{"compound": "first transition state for Zr-O bond cleavage by HF with H3O⁺ in the ZrO2 cluster model Zr(OH)2F-OZr(OH)3 in water", "system": "3 further explicit waters, etchant at 1 mol/L, its parts already together, a path on which the metal first binds the new group; at this point: Zr-F forms", "method": "B3LYP-D4/C-PCM", "incipient Zr–F bond length [Å]": 2.678}
{"compound": "gas-phase ligand-exchange TS for ZrF4 + SiH(CH3)3 → ZrHF3 + SiF(CH3)3", "system": "via the spin-singlet route", "method": "ωB97X-D3(BJ)", "interatomic distance R(Zr-F) of the cleaving bond [Å]": 2.12, "Mayer bond order of the breaking Zr–F bond": 0.42, "interatomic distance R(Si-H) of the cleaving bond [Å]": 1.74, "Mayer bond order of the breaking Si–H bond": 0.42, "d(Zr–H) of the forming bond [Å]": 1.95, "BO_Mayer(Zr–H) of the forming bond": 0.49}